Calculated properties

| compound | symmetry | case | functional | remark | HSE06 minimum same-k energy spacing from the lowest conduction band to the next near the conduction band minimum (up to 5 eV) [eV] |
|---|---|---|---|---|---|
| orthorhombic GaAlO3 | Pna21 | - | HSE06 hybrid DFT | - | 2.30 |
| HfZrO4 | P-4m2 | carriers: electrons | HSE06 hybrid DFT | - | 0.22 |
| α-quartz-type GaAsO4 | P3121 | - | HSE06 hybrid DFT | - | 1.36 |
| orthorhombic magnesium orthostannate | Pbam | - | HSE06 hybrid DFT | - | 2.06 |
| Er2Ti2O7 | Fd-3m | - | HSE06 hybrid DFT | without spin-orbit coupling | 0.00 |
| monoclinic ScGaO3 | C2/m | - | HSE06 hybrid DFT | - | 0.67 |
| β-InSe | P63/mmc | carriers: electrons | HSE06 hybrid DFT | - | 1.08 |
| wurtzite-stannite Ag2HgSnSe4 | - | carriers: electrons | HSE06 hybrid DFT | - | 1.16 |
| orthorhombic Lu3NbO7 | C2221 | - | HSE06 hybrid DFT | - | 0.19 |
| trigonal AgSbTeO6 | P-31c | - | HSE06 hybrid DFT | - | 0.99 |
| zinc silicate-III | - | - | HSE06 hybrid DFT | - | 1.68 |
| monoclinic CaGa4O7 | C2/c | - | HSE06 hybrid DFT | - | 2.85 |
| cubic dicalcium silicate | Fd-3m | - | HSE06 hybrid DFT | - | 2.78 |
| Hg2SiO4 | Pnma | - | HSE06 hybrid DFT | - | 1.47 |
| cubic TlPaO3 | Pm-3m | - | HSE06 hybrid DFT | - | 0.31 |
| alumotantite (aluminum tantalate) | - | - | HSE06 hybrid DFT | - | 0.00 |
| cubic yttrium gallium garnet | Ia-3d | - | HSE06 hybrid DFT | - | 1.17 |
| monoclinic Cs6Cr2O7 | P21/c | carriers: electrons | HSE06 hybrid DFT | without spin-orbit coupling | 0.19 |
| monoclinic MgAl2GeN4 | Pc | - | HSE06 hybrid DFT | - | 1.72 |
| sillenite bismuth silicon oxide | - | - | HSE06 hybrid DFT | - | 0.03 |
| orthorhombic Ti3SnO8 | Immm | - | HSE06 hybrid DFT | - | 0.19 |
| Ca5Si2N6 | C2/m | - | HSE06 hybrid DFT | - | 0.10 |
| Ti3GeO8 | Immm | - | HSE06 hybrid DFT | - | 0.48 |
| monoclinic Sr3La4O9 | Cc | - | HSE06 hybrid DFT | - | 0.05 |
| trigonal BiInTeO6 | P-31c | - | HSE06 hybrid DFT | - | 1.10 |
| Mg2TeO5 | C2/c | - | HSE06 hybrid DFT | - | 2.08 |
| tetragonal strontium molybdate | - | - | HSE06 hybrid DFT | - | 0.14 |
| monoclinic Ca5ZnO6 | C2/m | - | HSE06 hybrid DFT | - | 2.25 |
| tetragonal In2Se2S | I41md | carriers: electrons | HSE06 hybrid DFT | - | 0.92 |
| orthorhombic barium metaniobate | Pmma | - | HSE06 hybrid DFT | - | 0.00 |
| Sr3Ge2B6O16 | P-1 | - | HSE06 hybrid DFT | - | 1.15 |
| orthorhombic yttrium indium oxide | - | - | HSE06 hybrid DFT | - | 2.26 |